Computed values

* Al(Me-amd)(CH3) adsorbed on Rh(111), Me-amd: N,N'-dimethylacetamidinate: rev-vdW-DF2 shortest bond from adsorbate Al to surface Rh 2.48 Å, shortest bond from adsorbate N to surface Rh 2.10 Å, shortest bond from adsorbate C to surface Rh 2.15 Å, longest Al-C bond length within the adsorbate 2.54 Å, Al-N bond length within the adsorbate 1.97 Å, longest C-N bond length within the adsorbate 1.47 Å